Ni-site W at the [1-10] symmetric tilt Σ3 (112) grain boundary in CsCl-type NiAl, substituting for Ni 1.3 Å from the boundary plane, one solute atom per 0.80 nm²; DFT-r2SCAN (remark: not checked against measurements); segregation energy from a substitutional site in bulk NiAl (negative if bound) -0.31 eV